DFT results

Calculations on ZrAuGa (F-43m) with SevenNet-l3i5 (machine-learned potential) yield a lowest zone-centre optic mode frequency (negative when imaginary) of 148.5 cm^-1.
With HSE06, we obtain for NiCrO3 (R-3, No. 148) a lowest zone-centre optic mode frequency (negative when imaginary) of -144.2 cm^-1.